Simulation summary

BLYP predicts that ZnMoN2 (P63mc) has an average volume per atom of 11.2 A^3/atom.